At the ωB97X-D3(BJ) level, gaseous TeBr3⁺ (singlet, cation of: tellurium tribromide) shows a Te-Br distance (center to ligand) of 2.401 Å, a smallest Br-Te-Br angle of 99 degrees and a largest Br-Te-Br angle of 100 degrees.
At the ωB97X-D3(BJ) level, gaseous TeBr⁺ (triplet, cation of: tellurium monobromide) shows a Te-Br distance of 2.349 Å.
At the ωB97X-D3(BJ) level, gaseous TeBr (name: tellurium monobromide) shows a Te-Br distance of 2.442 Å.